Calculated properties

| crystal | space group | case | theory | strain perpendicular to the (0001) plane [%] |
|---|---|---|---|---|
| HfVPtTe6 | P3m1, #156 | -0.75% isotropic strain within the (0001) plane | PBE+D3(BJ) | 0.617 |
| zinc silicon nitride | P3m1, #156 | +2.4% isotropic strain within the (0001) plane | GGA-PBEsol | -1.075 |
| La4ZrSi2O12 | R-3 | -0.8% biaxial strain in the (0001) plane | r²SCAN | 0.621 |
| NbPBr | P-6m2, #187 | -1% isotropic strain within the (0001) plane | PBE+D3(BJ) | 0.549 |
| gallium mononitride | - | -2% isotropic strain within the (0001) plane | GGA-PBEsol | 0.971 |
| MgZn4O5 | R3m, #160 | +0.5% isotropic strain within the (0001) plane | GGA-PBEsol | -0.412 |
| Sn3Se4Te2 | P-3m1, #164 | +1% isotropic strain within the (0001) plane | PBE+D3(BJ) | -1.532 |
| Cd8SSe4Te3 | P3m1, #156 | +0.5% isotropic strain within the (0001) plane | GGA-PBE | -0.417 |
| ScGaO3 | R32, #155 | +2% isotropic strain within the (0001) plane | GGA-PBE | -1.674 |
| WTaTe4 | P-6m2, #187 | -1.5% isotropic strain within the (0001) plane | rev-vdW-DF2 | 0.814 |
| Au3AgSn4 | R3, #146 | +1% isotropic strain within the (0001) plane | GGA-PBE | -1.563 |
| Al2NP | R3m, #160 | +3% isotropic strain within the (0001) plane | GGA-PBEsol | -1.412 |